Calculated properties

Within PBE0-D3(BJ)//ωB97X-D3(BJ), the gas-phase ion-pair formation e⁻ + Ga(tBu)2 → Ga(tBu)⁺ + tBu⁻ + e⁻ (remark: not checked against measurements) is found to have a thermochemical threshold energy at 0 K of 7.85 eV.

Within r²SCAN-D4//ωB97X-D3(BJ), the gas-phase ion-pair formation e⁻ + Ti(MeCp)F3 → TiF3⁻ + MeCp⁺ + e⁻ (remark: not checked against measurements; a ground state's spin is unsure) is found to have a thermochemical threshold energy at 0 K of 10.25 eV.

Within CCSD(T)//ωB97X-D3(BJ), the AlI⁻ + Br dissociation channel of electron attachment to an isolated AlBrI molecule (remark: not checked against measurements) is found to have a thermochemical threshold energy at 0 K of 1.87 eV.

the reaction SiH₂(AsH₃)(g) + e⁻ → SiH(AsH₃)(g) + H⁻(g) was studied in ωB97M-V//ωB97X-D3(BJ) (remark: not checked against measurements), where its thermochemical threshold energy at 0 K equals 2.50 eV.